Relaxed structures from a DFT study of these cases:
- C on Si's site with added F near the interface of SiO2 on the polar faces of 4H-SiC
- C on Si's site near the interface of SiO2 on the polar faces of 4H-SiC

They can include metastable forms and reference structures, such as a clean host or a free molecule. Learned potentials proposed many of the starting structures, and made any amorphous part.

A periodic cell (C92FH8O63Si119, net moment 1 μB), relaxed in r2SCAN:
283
Lattice="11.0972 0 0 -0.4268 11.089 0 -0.8096 0.6209 25.9901" pbc="T T T"
C 4.061 4.618 0.493
C 4.937 1.612 0.622
C 3.172 7.616 0.634
C 7.953 1.034 0.729
C 0.966 5.29 0.722
C 6.153 6.851 0.701
C 8.267 9.021 0.692
C 2.312 10.55 0.749
C 10.843 0.103 0.76
C 1.878 2.371 0.75
C 10.002 3.043 0.78
C 7.027 3.88 0.78
C 9.178 6.057 0.811
C 0.176 8.279 0.8
C 5.301 9.802 0.774
Si 3.625 2.88 1.208
Si 2.751 5.84 1.156
Si 6.588 2.163 1.339
Si 5.731 5.119 1.288
Si 7.847 7.313 1.342
Si 4.875 8.073 1.329
Si 1.89 8.807 1.333
Si 7.027 10.313 1.259
Si 4.03 11.03 1.344
Si 1.451 0.65 1.367
Si 0.596 3.568 1.373
Si 8.73 4.308 1.387
Si -0.232 6.574 1.429
Si 9.973 9.49 1.366
Si 9.625 1.357 1.485
C 2.738 5.83 3.124
C 6.582 2.142 3.233
C 3.608 2.886 3.151
C 5.716 5.1 3.195
C 7.864 7.308 3.232
C 4.868 8.06 3.218
C 1.891 8.793 3.226
C 7.022 10.303 3.189
C 4.024 11.025 3.231
C 1.454 0.659 3.252
C 9.587 1.38 3.326
C 0.603 3.598 3.26
C 8.723 4.347 3.266
C -0.235 6.559 3.287
C 9.985 9.511 3.255
Si 3.171 1.167 3.84
Si 5.295 3.375 3.834
Si 2.324 4.111 3.812
Si 4.435 6.327 3.818
Si 1.481 7.06 3.845
Si 6.581 8.559 3.831
Si 6.157 0.421 3.852
Si 0.194 1.886 3.914
Si 8.284 2.624 3.889
Si 10.43 4.833 3.893
Si 7.424 5.583 3.853
Si 9.568 7.793 3.882
Si 3.592 9.296 3.852
Si 0.605 10.016 3.867
Si 8.713 10.744 3.892
C 3.163 1.163 5.746
C 5.292 3.369 5.742
C 2.315 4.111 5.737
C 4.434 6.326 5.73
C 6.576 8.552 5.737
C 3.586 9.294 5.749
C 6.151 0.414 5.752
C 0.179 1.889 5.797
C 8.278 2.625 5.781
C 10.419 4.839 5.782
C 7.423 5.583 5.754
C 1.466 7.061 5.751
C 9.566 7.797 5.771
C 0.602 10.021 5.763
C 8.708 10.753 5.781
Si 1.462 0.658 6.39
Si 9.56 1.394 6.398
Si 6.565 2.135 6.385
Si 3.589 2.88 6.375
Si 0.61 3.617 6.396
Si 8.706 4.352 6.389
Si 5.711 5.092 6.365
Si 2.736 5.831 6.375
Si -0.246 6.568 6.384
Si 7.851 7.313 6.368
Si 4.862 8.056 6.354
Si 1.884 8.789 6.378
Si 9.994 9.524 6.387
Si 6.995 10.271 6.381
Si 4.014 11.019 6.374
C 4.855 8.057 8.244
C 1.455 0.66 8.281
C 9.554 1.397 8.288
C 6.56 2.133 8.284
C 3.584 2.875 8.275
C 0.6 3.617 8.295
C 8.703 4.351 8.282
C 5.707 5.089 8.261
C 2.724 5.831 8.273
C -0.257 6.569 8.278
C 7.846 7.315 8.256
C 1.874 8.788 8.271
C 9.991 9.528 8.271
C 6.988 10.274 8.268
C 4.007 11.018 8.271
Si 7.845 0.905 8.914
Si 4.855 1.646 8.932
Si 1.885 2.386 8.916
Si 9.986 3.118 8.919
Si 6.99 3.857 8.895
Si 3.996 4.597 8.904
Si 1.02 5.343 8.924
Si 9.125 6.082 8.892
Si 6.128 6.825 8.864
Si 3.155 7.558 8.897
Si 0.167 8.292 8.906
Si 8.275 9.048 8.878
Si 5.279 9.779 8.893
Si 2.306 10.513 8.903
Si -0.684 11.254 8.901
C 6.116 6.828 10.74
C 7.845 0.903 10.823
C 1.886 2.389 10.815
C 9.981 3.11 10.84
C 6.987 3.854 10.792
C 3.984 4.601 10.804
C 1.006 5.342 10.839
C 9.105 6.081 10.796
C 3.15 7.562 10.796
C 0.157 8.285 10.806
C 8.272 9.059 10.757
C 5.27 9.782 10.786
C 2.3 10.513 10.791
C -0.685 11.252 10.789
C 4.851 1.646 10.865
Si 7.808 7.351 11.34
Si 1.451 0.657 11.404
Si 9.56 1.363 11.446
Si 0.607 3.603 11.447
Si 8.689 4.351 11.395
Si 5.697 5.105 11.36
Si -0.296 6.567 11.444
Si 4.861 8.062 11.414
Si 1.871 8.792 11.418
Si 9.979 9.528 11.408
Si 6.972 10.253 11.416
Si 6.574 2.134 11.454
Si 3.574 2.894 11.497
Si 2.723 5.852 11.45
Si 3.993 10.987 11.467
C 5.686 5.109 13.208
C 7.659 7.51 13.206
C 1.456 0.658 13.255
C 8.588 4.484 13.305
C 5.026 8.112 13.333
C 1.878 8.796 13.287
C 9.987 9.522 13.287
C 6.915 10.093 13.318
C 9.557 1.324 13.377
C 6.592 2.113 13.384
C 0.604 3.584 13.353
C 2.731 5.9 13.353
C -0.367 6.566 13.379
C 6.533 8.572 13.446
C 3.985 10.974 13.385
C 3.58 2.916 13.466
Si 7.292 5.783 13.771
Si 8.325 2.599 13.883
Si 10.396 4.789 13.864
Si 4.502 6.362 13.915
Si 1.385 7.115 13.938
Si 9.416 7.855 13.908
Si 0.602 10.028 13.897
Si 6.119 0.34 13.985
Si 3.141 1.136 13.966
Si 0.203 1.827 13.99
Si 5.342 3.419 13.964
Si 2.266 4.203 14.048
Si 3.587 9.213 14.024
Si 8.644 10.641 13.968
C 9.112 3.931 14.876
F 7.298 5.888 15.369
H 1.246 7.188 15.387
O 4.688 6.15 15.526
O 9.208 7.938 15.505
O 0.649 10.195 15.534
O 6.03 0.501 15.579
O 2.941 1.01 15.587
O 0.422 1.634 15.637
O 5.604 3.681 15.558
O 1.947 4.493 15.645
O 3.342 8.911 15.614
O 8.612 10.474 15.591
H 8.566 4.435 15.664
Si 1.527 0.517 16.241
Si 8.385 9.049 16.418
Si 5.211 4.951 16.515
O 6.853 8.707 16.671
Si 6.275 0.907 17.13
H 10.428 1.762 17.054
Si 2.424 5.12 17.097
O 2.486 6.731 17.093
Si 3.179 8.218 17.115
O 7.513 1.959 17.214
O 3.893 4.508 17.343
O 4.945 1.671 17.677
O 6.258 5.304 17.677
O 4.655 8.142 17.693
O 9.184 9.024 17.829
O 1.255 11.481 17.826
O 10.045 1.531 17.91
O 6.201 10.678 17.932
O 2.147 9.087 18.01
Si 5.937 9.049 18.235
Si 8.663 2.224 18.332
O 1.539 4.547 18.322
O 8.844 3.84 18.434
O 9.13 6.498 18.686
Si 1.6 10.301 18.936
Si 8.631 8.022 18.992
O 7.035 8.156 19.104
Si 4.629 2.262 19.16
O 3.05 2.59 19.328
Si 5.934 5.103 19.29
Si 8.805 5.108 19.445
O 5.484 3.57 19.515
O 8.214 1.551 19.737
Si 1.93 3.689 19.662
O 5.063 9.512 19.673
O 0.227 10.039 19.738
H 4.928 6.042 19.774
O 7.33 5.26 20.092
O 2.705 10.634 20.07
O 5.124 1.132 20.186
O 0.581 2.974 20.204
O 9.293 8.488 20.383
Si 4.31 10.659 20.448
O 9.859 4.848 20.639
O 2.45 4.681 20.867
Si -0.877 9.708 20.865
Si 8.716 1.177 21.226
O 9.289 10.983 21.24
Si -0.468 3.586 21.292
O 9.587 2.453 21.739
O 1.07 6.721 21.778
O 4.708 10.554 22.042
O 7.414 0.948 22.184
Si 1.669 5.26 22.168
O -0.134 9.107 22.187
O 0.443 4.218 22.501
Si 0.22 7.66 22.785
Si 5.662 11.477 22.966
O 9.978 6.82 23.213
O 2.562 5.488 23.503
O 5.169 1.48 23.724
O 8.824 4.466 24.096
O 1.157 7.871 24.101
O 4.176 3.679 24.225
O 9.745 2.03 24.327
O 5.099 5.981 24.315
O 3.945 8.18 24.278
O 6.684 8.238 24.287
O 2.384 10.107 24.331
O 8.722 10.36 24.337
O 6.179 10.659 24.265
O -0.004 11.253 24.331
O 2.615 1.588 24.366
Si 9.592 5.881 24.461
Si 3.706 5.151 24.593
Si 4.1 2.165 24.7
Si 5.327 7.506 24.818
Si 2.451 8.554 24.773
Si 7.314 9.671 24.818
Si 1.498 11.317 24.89
Si 9.626 11.624 24.881
Si 8.776 3.125 25.036
O 7.41 2.156 25.32
O -0.101 5.639 25.287
O 8.553 6.762 25.356
H 0.98 3.003 25.645
H 6.249 4.491 25.676
H -0.656 8.851 25.694
H 4.467 10.431 25.67

A periodic cell (C92FH8O63Si119, net moment 1 μB), relaxed in r2SCAN:
283
Lattice="11.0972 0 0 -0.4268 11.089 0 -0.8096 0.6209 25.9901" pbc="T T T"
C 4.059 4.632 0.499
C 4.934 1.631 0.644
C 3.168 7.621 0.62
C 7.961 1.038 0.736
C 0.971 5.298 0.726
C 6.156 6.859 0.695
C 8.273 9.025 0.696
C 10.85 0.109 0.76
C 1.886 2.38 0.757
C 10.013 3.049 0.783
C 7.033 3.887 0.776
C 9.183 6.064 0.811
C 0.181 8.286 0.8
C 5.305 9.812 0.779
C 2.317 10.558 0.755
Si 3.627 2.896 1.23
Si 2.753 5.85 1.168
Si 6.597 2.173 1.347
Si 5.737 5.126 1.29
Si 7.852 7.318 1.347
Si 4.877 8.08 1.328
Si 1.895 8.814 1.337
Si 7.033 10.318 1.27
Si 1.459 0.659 1.374
Si 0.604 3.576 1.382
Si 8.738 4.315 1.39
Si -0.226 6.582 1.433
Si 9.981 9.497 1.372
Si 4.035 11.04 1.357
Si 9.633 1.363 1.493
C 2.752 5.839 3.127
C 6.597 2.15 3.236
C 3.622 2.896 3.161
C 5.731 5.107 3.194
C 7.877 7.314 3.232
C 4.88 8.066 3.214
C 1.906 8.8 3.226
C 7.035 10.309 3.194
C 4.038 11.033 3.237
C 1.469 0.667 3.255
C 9.602 1.387 3.33
C 0.618 3.607 3.262
C 8.736 4.353 3.266
C -0.222 6.567 3.288
C 9.999 9.518 3.256
Si 3.187 1.175 3.85
Si 5.313 3.384 3.844
Si 2.339 4.12 3.822
Si 4.452 6.335 3.825
Si 6.595 8.566 3.837
Si 6.173 0.429 3.862
Si 0.21 1.893 3.92
Si 8.3 2.632 3.897
Si 10.445 4.84 3.897
Si 7.44 5.591 3.859
Si 1.495 7.067 3.851
Si 9.582 7.8 3.887
Si 3.609 9.303 3.859
Si 0.621 10.023 3.87
Si 8.728 10.751 3.899
C 5.318 3.378 5.748
C 2.339 4.116 5.737
C 4.46 6.334 5.733
C 6.598 8.56 5.74
C 6.175 0.422 5.758
C 3.19 1.169 5.751
C 0.202 1.894 5.797
C 8.301 2.634 5.785
C 10.441 4.845 5.781
C 7.446 5.592 5.756
C 1.489 7.067 5.75
C 9.586 7.804 5.771
C 3.612 9.3 5.753
C 0.626 10.027 5.761
C 8.729 10.76 5.784
Si 1.489 0.664 6.392
Si 9.583 1.401 6.404
Si 6.591 2.143 6.397
Si 3.617 2.887 6.382
Si 0.634 3.621 6.395
Si 8.729 4.362 6.396
Si 5.738 5.103 6.379
Si 2.763 5.836 6.377
Si -0.223 6.574 6.386
Si 7.873 7.32 6.378
Si 4.889 8.062 6.369
Si 1.909 8.796 6.379
Si 10.018 9.531 6.389
Si 7.018 10.278 6.393
Si 4.042 11.023 6.387
C 1.492 0.666 8.277
C 9.583 1.406 8.29
C 6.594 2.139 8.295
C 3.622 2.881 8.278
C 0.633 3.62 8.286
C 8.732 4.363 8.286
C 5.744 5.101 8.274
C 2.76 5.833 8.265
C -0.228 6.574 8.274
C 7.875 7.324 8.263
C 4.888 8.061 8.256
C 1.908 8.795 8.262
C 10.023 9.537 8.268
C 7.018 10.28 8.278
C 4.045 11.02 8.282
Si 7.877 0.907 8.929
Si 4.891 1.649 8.944
Si 1.923 2.392 8.912
Si 10.018 3.131 8.914
Si 7.023 3.865 8.911
Si 4.035 4.604 8.912
Si 1.057 5.346 8.91
Si 9.153 6.095 8.902
Si 6.162 6.838 8.9
Si 3.185 7.56 8.902
Si 0.204 8.298 8.895
Si 8.307 9.055 8.884
Si 5.314 9.776 8.924
Si 2.343 10.516 8.907
Si -0.646 11.266 8.893
C 7.888 0.904 10.844
C 1.935 2.396 10.808
C 10.021 3.131 10.826
C 7.028 3.859 10.81
C 4.035 4.606 10.809
C 1.052 5.338 10.808
C 9.141 6.099 10.808
C 6.165 6.847 10.782
C 3.181 7.559 10.777
C 0.201 8.288 10.783
C 8.322 9.072 10.757
C 5.32 9.774 10.819
C 2.346 10.514 10.792
C -0.634 11.273 10.773
C 4.895 1.646 10.876
Si 1.504 0.666 11.398
Si 9.613 1.389 11.424
Si 0.653 3.609 11.427
Si 8.729 4.369 11.401
Si 5.745 5.121 11.389
Si 2.763 5.851 11.441
Si -0.236 6.564 11.408
Si 7.859 7.382 11.388
Si 1.912 8.787 11.413
Si 10.04 9.545 11.375
Si 7.028 10.247 11.445
Si 6.616 2.135 11.474
Si 3.623 2.901 11.499
Si 4.875 8.055 11.505
Si 4.041 10.979 11.483
C 5.738 5.126 13.241
C 10.077 9.563 13.234
C 1.52 0.676 13.252
C 9.651 1.403 13.342
C 0.652 3.584 13.329
C 8.633 4.508 13.315
C 2.746 5.837 13.334
C -0.245 6.538 13.323
C 7.875 7.548 13.271
C 4.792 8.019 13.315
C 1.877 8.801 13.282
C 7.103 10.167 13.349
C 6.642 2.108 13.422
C 4.035 10.954 13.396
C 3.632 2.916 13.469
Si 10.459 4.792 13.841
Si 7.341 5.834 13.795
Si 9.641 7.849 13.832
Si 8.383 2.631 13.872
Si 4.48 6.363 13.895
Si 1.462 7.091 13.9
C 7.178 8.748 13.931
Si 0.661 10.046 13.872
Si 8.801 10.75 13.891
Si 3.208 1.135 13.963
Si 0.273 1.859 13.967
Si 5.39 3.431 13.977
Si 2.295 4.187 14.026
Si 3.589 9.16 14.005
Si 5.754 11.393 13.986
C 9.175 3.961 14.874
H 1.298 7.15 15.346
O 7.089 8.679 15.335
F 7.34 5.905 15.402
O 4.643 6.139 15.533
O 9.609 7.969 15.464
O 0.692 10.219 15.519
O 8.844 10.569 15.535
O 2.981 1.034 15.592
O 0.451 1.665 15.627
O 5.603 3.668 15.594
O 1.947 4.477 15.631
O 3.308 8.912 15.637
O 5.627 11.453 15.595
H 8.637 4.469 15.664
Si 8.541 9.049 16.06
Si 1.552 0.547 16.21
Si 5.169 4.95 16.506
Si 6.214 0.709 17.148
H 10.407 1.764 17.082
Si 2.389 5.104 17.08
O 2.421 6.722 17.125
Si 3.07 8.22 17.093
O 7.453 1.739 17.279
O 3.86 4.501 17.36
O 8.664 8.95 17.639
O 4.886 1.444 17.73
O 6.195 5.341 17.688
O 4.531 8.152 17.778
O 1.23 11.507 17.811
O 10.017 1.543 17.94
O 6.064 10.379 17.891
O 2.091 9.099 18.051
Si 8.595 2.156 18.348
O 1.491 4.537 18.306
O 8.683 3.785 18.425
O 8.931 6.477 18.648
Si 5.552 9.035 18.647
Si 8.362 7.977 18.894
Si 1.481 10.321 18.92
Si 4.559 2.199 19.132
O 6.756 8.04 19.06
O 2.997 2.58 19.285
Si 5.852 5.036 19.273
O 5.49 3.468 19.401
Si 8.684 5.067 19.424
Si 1.878 3.679 19.641
O 0.059 10.022 19.62
O 8.15 1.484 19.754
H 4.799 5.895 19.808
O 4.821 9.515 19.993
O 7.226 5.218 20.116
O 0.53 2.966 20.191
O 9.049 8.588 20.208
O 2.496 10.668 20.158
O 4.982 1.136 20.267
O 9.796 4.837 20.57
Si 4.048 10.75 20.664
Si 10.079 9.69 20.777
O 2.418 4.645 20.861
Si 8.655 1.169 21.253
Si -0.526 3.592 21.265
O 9.229 10.979 21.268
O 9.516 2.468 21.72
O 1.049 6.705 21.74
O -0.255 9.022 22.044
O 7.338 0.929 22.188
Si 1.639 5.248 22.157
O 4.506 10.669 22.219
O 0.385 4.231 22.468
Si 0.188 7.644 22.739
Si 5.616 11.522 23.055
O 9.965 6.796 23.197
O 2.521 5.5 23.496
O 5.22 1.569 23.827
O 1.138 7.931 24.028
O 8.833 4.462 24.101
O 4.109 3.7 24.222
O 9.767 2.034 24.316
O 5.073 5.989 24.304
O 3.933 8.181 24.264
O 6.676 8.244 24.277
O 2.391 10.119 24.334
O 8.708 10.376 24.33
O 6.161 10.651 24.292
O -0.001 11.236 24.331
O 2.62 1.586 24.367
Si 9.593 5.879 24.468
Si 3.67 5.175 24.597
Si 4.077 2.204 24.748
Si 5.318 7.511 24.816
Si 2.437 8.562 24.758
Si 7.313 9.671 24.83
Si 1.499 11.32 24.902
Si 9.632 11.626 24.884
Si 8.799 3.123 25.045
O 7.447 2.139 25.326
O -0.09 5.668 25.284
O 8.552 6.765 25.353
H 0.994 3.015 25.651
H 6.256 4.495 25.671
H -0.649 8.857 25.694
H 4.466 10.444 25.676

A periodic cell (C92FH8O63Si119, net moment 1 μB), relaxed in r2SCAN:
283
Lattice="11.0972 0 0 -0.4268 11.089 0 -0.8096 0.6209 25.9901" pbc="T T T"
C 4.061 4.629 0.501
C 4.934 1.631 0.649
C 3.169 7.616 0.615
C 7.966 1.033 0.735
C 0.975 5.295 0.726
C 6.16 6.855 0.693
C 8.277 9.021 0.694
C 10.854 0.104 0.758
C 1.89 2.376 0.759
C 10.019 3.044 0.784
C 7.038 3.883 0.773
C 9.187 6.06 0.812
C 0.185 8.281 0.799
C 5.308 9.809 0.78
C 2.321 10.554 0.757
Si 3.629 2.894 1.235
Si 2.757 5.846 1.17
Si 6.602 2.168 1.345
Si 5.742 5.122 1.288
Si 7.856 7.313 1.345
Si 4.879 8.077 1.325
Si 1.899 8.81 1.337
Si 7.038 10.313 1.27
Si 1.463 0.655 1.376
Si 0.61 3.572 1.383
Si 8.743 4.31 1.388
Si -0.221 6.577 1.434
Si 9.985 9.492 1.371
Si 4.039 11.036 1.358
Si 9.638 1.358 1.493
C 2.76 5.835 3.128
C 6.604 2.144 3.234
C 3.628 2.893 3.164
C 5.738 5.103 3.192
C 7.884 7.309 3.23
C 4.886 8.062 3.213
C 1.914 8.796 3.226
C 7.043 10.304 3.193
C 4.045 11.029 3.238
C 1.475 0.662 3.257
C 9.61 1.381 3.33
C 0.626 3.602 3.263
C 8.744 4.347 3.264
C -0.213 6.562 3.288
C 10.007 9.513 3.255
Si 5.321 3.379 3.843
Si 2.347 4.118 3.825
Si 4.46 6.33 3.824
Si 6.602 8.561 3.835
Si 6.181 0.424 3.861
Si 3.194 1.171 3.852
Si 0.218 1.889 3.922
Si 8.307 2.624 3.893
Si 10.453 4.835 3.896
Si 7.448 5.585 3.856
Si 1.505 7.064 3.851
Si 9.59 7.795 3.885
Si 3.616 9.299 3.86
Si 0.629 10.017 3.873
Si 8.737 10.745 3.899
C 5.328 3.373 5.747
C 2.35 4.117 5.742
C 4.472 6.33 5.733
C 1.504 7.064 5.749
C 6.609 8.554 5.738
C 6.184 0.416 5.758
C 3.197 1.166 5.752
C 0.211 1.89 5.799
C 8.31 2.624 5.778
C 10.453 4.84 5.778
C 7.457 5.584 5.751
C 9.599 7.797 5.768
C 3.622 9.296 5.754
C 0.637 10.02 5.766
C 8.74 10.752 5.783
Si 1.497 0.659 6.394
Si 9.592 1.393 6.404
Si 6.601 2.137 6.395
Si 3.627 2.885 6.383
Si 0.645 3.619 6.397
Si 8.739 4.35 6.387
Si 5.75 5.097 6.376
Si 2.777 5.838 6.384
Si -0.207 6.569 6.38
Si 7.886 7.313 6.373
Si 4.9 8.059 6.367
Si 1.922 8.789 6.386
Si 10.028 9.522 6.392
Si 7.029 10.271 6.392
Si 4.05 11.021 6.385
C 1.499 0.661 8.279
C 9.593 1.394 8.289
C 6.604 2.135 8.293
C 3.632 2.88 8.279
C 0.647 3.618 8.288
C 8.746 4.343 8.268
C 5.756 5.095 8.27
C 2.78 5.84 8.28
C -0.201 6.569 8.261
C 7.894 7.311 8.255
C 4.905 8.06 8.255
C 1.926 8.788 8.278
C 10.034 9.526 8.27
C 7.03 10.273 8.277
C 4.052 11.02 8.281
Si 7.884 0.901 8.93
Si 4.901 1.65 8.942
Si 1.933 2.387 8.913
Si 10.033 3.118 8.911
Si 7.039 3.861 8.906
Si 4.05 4.603 8.915
Si 1.076 5.344 8.916
Si 9.184 6.071 8.874
Si 6.181 6.831 8.89
Si 3.215 7.566 8.922
Si 0.216 8.289 8.902
Si 8.318 9.042 8.89
Si 5.324 9.779 8.912
Si 2.35 10.516 8.909
Si -0.64 11.252 8.897
C 9.193 6.056 10.739
C 7.884 0.898 10.847
C 1.944 2.388 10.808
C 10.043 3.105 10.821
C 7.045 3.86 10.807
C 4.051 4.608 10.812
C 1.088 5.338 10.821
C 6.183 6.841 10.766
C 3.228 7.579 10.834
C 0.216 8.279 10.794
C 8.317 9.05 10.761
C 5.315 9.79 10.806
C 2.345 10.519 10.794
C -0.636 11.25 10.776
C 4.901 1.654 10.875
Si 1.493 0.662 11.399
Si 9.611 1.365 11.428
Si 0.668 3.603 11.426
Si 8.763 4.351 11.383
Si 5.762 5.123 11.387
Si -0.223 6.547 11.414
Si 7.907 7.315 11.366
Si 1.92 8.799 11.424
Si 10.026 9.521 11.387
Si 7.014 10.237 11.448
Si 6.62 2.146 11.476
Si 3.627 2.906 11.498
Si 2.797 5.861 11.457
Si 4.949 8.083 11.487
Si 4.031 11 11.479
C 7.971 7.293 13.129
C 5.757 5.145 13.239
C 1.485 0.67 13.254
C 9.609 1.33 13.346
C 0.674 3.581 13.327
C 8.665 4.396 13.298
C -0.222 6.526 13.338
C 1.893 8.816 13.294
C 10.03 9.515 13.253
C 6.617 2.163 13.426
C 2.825 5.918 13.358
C 6.9 10.205 13.353
C 3.993 11.013 13.398
C 3.625 2.941 13.468
C 5.029 8.216 13.459
Si 10.472 4.774 13.831
Si 7.42 5.757 13.754
Si 9.543 7.775 13.802
Si 8.384 2.601 13.871
Si 4.585 6.415 13.94
Si 1.465 7.107 13.913
Si 0.612 10.039 13.884
Si 8.688 10.669 13.878
Si 6.12 0.416 13.992
Si 3.158 1.172 13.961
Si 0.234 1.845 13.966
Si 5.379 3.469 13.981
Si 2.319 4.225 14.028
C 6.304 8.941 13.996
Si 3.559 9.266 14.054
C 9.223 3.908 14.886
O 6.724 8.662 15.304
F 7.363 5.82 15.373
H 1.297 7.192 15.356
O 9.362 7.894 15.43
O 0.657 10.221 15.53
O 8.638 10.463 15.509
O 6.001 0.419 15.605
O 2.938 1.055 15.59
O 0.406 1.661 15.627
O 5.564 3.697 15.603
O 1.961 4.514 15.63
O 4.704 6.206 15.567
H 8.675 4.439 15.654
O 3.302 8.979 15.67
Si 8.239 8.943 15.966
Si 1.514 0.557 16.212
Si 5.186 4.984 16.529
H 10.362 1.783 17.073
Si 2.381 5.146 17.084
O 2.395 6.765 17.116
Si 3.045 8.26 17.12
Si 6.165 0.73 17.168
O 7.407 1.753 17.309
O 3.858 4.569 17.373
O 8.377 8.858 17.547
O 4.836 1.471 17.74
O 6.203 5.356 17.723
O 1.63 0.448 17.812
O 4.501 8.159 17.801
O 9.979 1.555 17.931
O 5.986 10.398 17.919
O 2.075 9.139 18.079
O 1.478 4.577 18.303
Si 8.562 2.164 18.365
O 8.652 3.79 18.467
O 8.852 6.483 18.678
Si 5.49 9.055 18.695
Si 8.248 7.973 18.885
Si 1.448 10.365 18.934
Si 4.516 2.223 19.142
O 6.659 8.049 19.183
O 2.953 2.6 19.276
Si 5.822 5.054 19.303
O 5.443 3.491 19.415
Si 8.638 5.074 19.462
Si 1.848 3.709 19.637
O 0.022 10.063 19.611
O 8.13 1.477 19.767
H 4.767 5.919 19.82
O 4.722 9.538 20.015
O 9.005 8.654 20.124
O 0.492 3.005 20.179
O 7.185 5.211 20.167
O 2.436 10.729 20.189
O 4.942 1.167 20.282
O 9.763 4.867 20.6
Si 3.99 10.792 20.692
Si 10.04 9.708 20.756
O 2.404 4.657 20.862
Si 8.638 1.181 21.266
Si -0.551 3.615 21.273
O 9.211 10.992 21.293
O 9.495 2.485 21.724
O 1.041 6.711 21.736
O -0.301 9.004 22.008
O 7.321 0.944 22.201
Si 1.629 5.257 22.161
O 4.471 10.706 22.239
O 0.375 4.24 22.474
Si 0.171 7.65 22.728
Si 5.604 11.532 23.069
O 9.96 6.794 23.197
O 2.513 5.514 23.498
O 5.231 1.58 23.861
O 1.126 7.955 24.011
O 8.841 4.456 24.101
O 4.085 3.699 24.217
O 9.781 2.03 24.315
O 5.072 5.982 24.304
O 3.93 8.171 24.26
O 6.677 8.237 24.276
O 2.403 10.12 24.339
O 8.705 10.376 24.328
O 6.154 10.639 24.287
O 0.002 11.22 24.332
O 2.618 1.582 24.369
Si 9.597 5.875 24.469
Si 3.664 5.177 24.598
Si 4.068 2.208 24.758
Si 5.318 7.505 24.813
Si 2.435 8.559 24.751
Si 7.312 9.666 24.828
Si 1.502 11.314 24.905
Si 9.636 11.62 24.883
Si 8.81 3.116 25.045
O 7.463 2.127 25.326
O -0.084 5.67 25.282
O 8.554 6.759 25.353
H 1 3.01 25.654
H 6.262 4.491 25.668
H -0.644 8.852 25.694
H 4.469 10.442 25.677
